compound; system; theory; remark; initial-state contribution to the Ga 1s binding energy shift from the average over Ga atoms in the defect-free film [eV]; defect-induced initial-state shift in the Ga 1s binding energy of the same atom [eV]
amorphous Ga-Zn mixed oxide with a molar Ga-to-Zn ratio of 5:1; "Ga atom (bonded to 5 O; 3.24 Å from the defect) at an O vacancy with one H 2.8 Å away (charge -1; as H on metal; the missing O was bonded to 3 Ga; the metals nearest to the vacant site are Ga at 1.5 Å, Ga at 1.6 Å, Ga at 2.3 Å, Ga at 2.9 Å and Ga at 3.1 Å)"; r2SCAN; "not checked against measurements; a learned potential made the glass; metals trap two of the electrons; without the cell's charged background, about 0.2 eV higher per unit of positive charge; with the core hole its sign may differ"; -0.14; -0.23
amorphous Ga2O3; "Ga atom (bonded to 5 O; 3.27 Å from the defect) at interstitial H (charge -1; as H on metal; nearest metals Ga at 1.5 Å, Ga at 2.4 Å, Ga at 3.1 Å, Ga at 3.2 Å and Ga at 3.3 Å)"; r2SCAN; "not checked against measurements; a learned potential made the glass; usually not the lowest form at this charge; without the cell's charged background, about 0.2 eV higher per unit of positive charge; with the core hole its sign may differ"; -0.14; -0.24
amorphous In-Ga oxide (In:Ga = 1:5); "Ga atom (bonded to 5 O; 3.91 Å from the defect) at interstitial H (charge +1; as a hydroxyl; nearest metals Ga at 2.3 Å, In at 2.6 Å, Ga at 2.7 Å, In at 2.9 Å and In at 2.9 Å)"; r2SCAN; "not checked against measurements; a learned potential made the glass; without the cell's charged background, about 0.2 eV higher per unit of positive charge; with the core hole its sign may differ"; 0.40; 0.14
amorphous Ga-Zn mixed oxide with a molar Ga-to-Zn ratio of 1:1; "Ga atom (bonded to 4 O; to 5 O without the defect; 2.40 Å from the defect) at an O vacancy (charge 0; the missing O was bonded to 3 Ga; nearest metals Ga at 1.6 Å, Ga at 1.7 Å, Ga at 2.4 Å, Zn at 3.0 Å and Zn at 3.4 Å)"; r2SCAN; "not checked against measurements; a learned potential made the glass; with the core hole its sign may differ"; 0.63; 0.48
amorphous In-Ga-Zn oxide (In:Ga:Zn = 1:4:1); "Ga atom (bonded to 4 O; 3.14 Å from the defect) at an O vacancy holding one H (charge -1; as H on metal; the missing O was bonded to 1 In and 3 Ga; nearest metals Ga at 1.8 Å, Ga at 2.0 Å, In at 2.5 Å, Ga at 2.5 Å and Ga at 3.1 Å)"; r2SCAN; "not checked against measurements; a learned potential made the glass; metals trap two of the electrons, and in HSE06 such forms are almost never as stable as charge +1; without the cell's charged background, about 0.2 eV higher per unit of positive charge; with the core hole its sign may differ"; 0.32; 0.08
amorphous In-Ga mixed oxide with a molar In-to-Ga ratio of 1:2; "Ga atom (neighbours O at 1.80, 1.83 and 2.02 Å; H at 1.55 Å; nearest metal In at 2.99 Å; 1.55 Å from the defect) at an O vacancy holding two H (charge 0; as two H on metals; the missing O was bonded to 2 Ga; nearest metals Ga at 1.7 Å, Ga at 1.9 Å, Ga at 2.6 Å, In at 3.4 Å and In at 3.5 Å)"; r2SCAN; "not checked against measurements; a learned potential made the glass; includes a lasting rearrangement of the glass; with the core hole its sign may differ"; 0.14; 0.54
amorphous mixed oxide of indium, gallium and zinc in the atomic proportions 2:1:3; "Ga atom (bonded to 4 O; 3.18 Å from the defect) at an O vacancy (charge 0; the missing O was bonded to 2 In, 1 Ga and 1 Zn; nearest metals In at 2.3 Å, In at 2.4 Å, Zn at 2.5 Å, Ga at 3.0 Å and Zn at 3.2 Å)"; r2SCAN; "not checked against measurements; a learned potential made the glass; with the core hole its sign may differ"; 0.42; 0.22